Simulation summary

When Cu substituting for Ni (site 2 of 2) in MgNi₂SbO₆ in R3 (substituted fraction x = 1/8) is calculated with DFT-r2SCAN (remark: doubtful), the a is 5.068 Å, the unit cell dimension c is 13.80 Å, the mean distance between the dopant and its 6 nearest neighbours is 2.029 Å and the relative change in volume per atom is 0.245 %.
When MnCo6P4 in P-6m2 is calculated with PBEsol+DMFT, the largest local d moment surviving at long times in the paramagnet is 3.508 μB and the highest instantaneous on-site magnetic moment of the d electrons is 3.664 μB.
We ran DFT-HSE06 on S substituting for Te in Cd2Hg2Se3Te in R3m (1 in 4) and found that its calculated largest gap near EF is 0.313 eV and its calculated energy of the lowest unoccupied state relative to the highest occupied state is 0.313 eV.
We ran MACE-MPA-0+D3(BJ) (machine-learned potential) on a neutral Li vacancy in lithium strontium orthosilicate in I4̄2m (32-atom supercell, referenced to the pure elements) and found that its energy of formation is 3.34 eV.